{"formula": "Ni₂Er₅Te₂", "sg": "Cmcm, #63", "xc": "r2SCAN", "Re(ε) at 633 nm": 2.5, "imaginary permittivity ε″ at 633 nm": 12}
{"formula": "Ba2IrSbN", "sg": "P4/mmm", "xc": "r²SCAN+rVV10", "Re(ε) at 633 nm": 1.3, "imaginary permittivity ε″ at 633 nm": 4.7}
{"formula": "MnCr₂GeN", "sg": "I4/mcm, #140", "xc": "r2SCAN", "Re(ε) at 633 nm": 4.3, "imaginary permittivity ε″ at 633 nm": 18}
{"formula": "Ga₂Cu₃La₃", "sg": "Cmcm, #63", "xc": "r2SCAN", "Re(ε) at 633 nm": -4.9, "imaginary permittivity ε″ at 633 nm": 18}
{"formula": "Tl8Bi", "sg": "I4/mmm", "xc": "r2SCAN", "Re(ε) at 633 nm": -18, "imaginary permittivity ε″ at 633 nm": 21}
{"formula": "RhPd₂Se₄", "sg": "P-1, #2", "xc": "r2SCAN", "Re(ε) at 633 nm": -0.19, "imaginary permittivity ε″ at 633 nm": 21}
{"formula": "Mg4CuAu2", "sg": "R-3m", "xc": "r2SCAN", "Re(ε) at 633 nm": -14, "imaginary permittivity ε″ at 633 nm": 13}
{"formula": "Sn₃Au₂Sr₂", "sg": "Cmcm, #63", "xc": "r2SCAN", "Re(ε) at 633 nm": 3.4, "imaginary permittivity ε″ at 633 nm": 21}
{"formula": "Ga₁₂PdEr₄", "sg": "Im-3m, #229", "xc": "r2SCAN", "Re(ε) at 633 nm": -5.6, "imaginary permittivity ε″ at 633 nm": 28}
{"formula": "Zn₂Au₂MgSc", "sg": "P-3m1, #164", "xc": "r2SCAN", "Re(ε) at 633 nm": -5.0, "imaginary permittivity ε″ at 633 nm": 11}
{"formula": "Sn₄ZnNi₃La₂", "sg": "P-4m2, #115", "xc": "r2SCAN", "Re(ε) at 633 nm": 2.6, "imaginary permittivity ε″ at 633 nm": 15}
{"formula": "Ni₈GeP₂", "sg": "Immm, #71", "xc": "r2SCAN", "Re(ε) at 633 nm": -6.6, "imaginary permittivity ε″ at 633 nm": 17}
{"formula": "Sr2RhPt", "sg": "Amm2", "xc": "r2SCAN", "Re(ε) at 633 nm": 5.2, "imaginary permittivity ε″ at 633 nm": 13}
{"formula": "Sn₂Au₂Ca", "sg": "P4/nmm, #129", "xc": "r2SCAN", "Re(ε) at 633 nm": -1.5, "imaginary permittivity ε″ at 633 nm": 13}
{"formula": "Ni₁₂Tm₂P₇", "sg": "P-6, #174", "xc": "r2SCAN", "Re(ε) at 633 nm": -0.17, "imaginary permittivity ε″ at 633 nm": 14}
{"formula": "BiRh₂Sc", "sg": "Fm-3m, #225", "xc": "r2SCAN", "Re(ε) at 633 nm": 6.1, "imaginary permittivity ε″ at 633 nm": 16}
{"formula": "LaMg5Pt2", "sg": "Immm", "xc": "r2SCAN", "Re(ε) at 633 nm": -12, "imaginary permittivity ε″ at 633 nm": 11}
{"formula": "MnFeRhSi", "sg": "F-43m", "xc": "r2SCAN", "Re(ε) at 633 nm": 8.4, "imaginary permittivity ε″ at 633 nm": 19}
{"formula": "Ga₂PdFe", "sg": "P4/mmm, #123", "xc": "r2SCAN", "Re(ε) at 633 nm": 3.0, "imaginary permittivity ε″ at 633 nm": 26}
{"formula": "IrCuIn4", "sg": "P4/mmm", "xc": "r2SCAN", "Re(ε) at 633 nm": -9.0, "imaginary permittivity ε″ at 633 nm": 12}
{"formula": "Y₂CaS₃", "sg": "P-3m1, #164", "xc": "r2SCAN", "Re(ε) at 633 nm": -5.8, "imaginary permittivity ε″ at 633 nm": 3.8}
{"formula": "Al₄PtBaGe₂", "sg": "R-3m, #166", "xc": "r2SCAN", "Re(ε) at 633 nm": 8.3, "imaginary permittivity ε″ at 633 nm": 18}
{"formula": "LaMg3", "sg": "P63/mmc", "xc": "r2SCAN", "Re(ε) at 633 nm": -10, "imaginary permittivity ε″ at 633 nm": 22}
{"formula": "Sn₂PdRhBa", "sg": "P4/nmm, #129", "xc": "r2SCAN", "Re(ε) at 633 nm": -7.4, "imaginary permittivity ε″ at 633 nm": 12}